Computed values

According to TASK, an isolated sheet of Bi$_{2}$PoSe$_{2}$ [#160] (layer number N = 1) (remark: doubtful) has a conduction band minimum below the vacuum level of 4.63 eV. At the LDA level, a (001) film of CaTiF6 (about 8 Å thick, with H for the outermost F) shows a conduction band minimum below the vacuum level of 4.65 eV. According to LAK, the (1 1 0) surface plane of RhPSe [#198] (8.2 Å slab) has a conduction band minimum below the vacuum level of 4.54 eV. At the HSE06 level, the (11$\bar{2}$0) surface plane of In$_{2}$Al$_{2}$P$_{3}$As [#156] (10.1 Å slab) shows a conduction band minimum below the vacuum level of 3.62 eV. According to HSE06, the (0 1 0) surface plane of orthorhombic EuI$_{2}$ [#61] (14.8 Å slab) has a conduction band minimum below the vacuum level of 2.88 eV. According to HSEsol, the (10$\bar{1}$0) surface plane of MgCd$_{2}$Se$_{3}$ [#164] (10.3 Å slab) has a conduction band minimum below the vacuum level of 4.33 eV. At the N12 level, the (11$\bar{2}$0) surface plane of InAlSbAs [#156] (4.3 Å slab) shows a conduction band minimum below the vacuum level of 3.30 eV. According to N12-SX, the point defect $\mathrm{Sn_{Se}}^{×}$ (2-fold site) in a sheet of Sn$_{3}$Se$_{3}$S (cell size N$_{atoms}$ = 28) (remark: doubtful) has a conduction band minimum below the vacuum level of 3.92 eV. According to PBEsol, the (1 0 1) surface plane of Cs$_{2}$TeI$_{4}$ [#139] (12.9 Å slab) has a conduction band minimum below the vacuum level of 3.36 eV. According to r2SCAN+rVV10, the (0 1 0) surface plane of Cd$_{2}$HgTe$_{3}$ [#36] (11.9 Å slab) has a conduction band minimum below the vacuum level of 4.07 eV. At the LDA level, the (0 1 0) surface plane of Sr$_{2}$GeNAs [#11] (7.9 Å slab) shows a conduction band minimum below the vacuum level of 2.59 eV. At the HSE06 level, Br substituting for I (site 2 of 2) in a sheet of Bi2STeI2 (1 in 12) (remark: doubtful) shows a conduction band minimum below the vacuum level of 4.66 eV.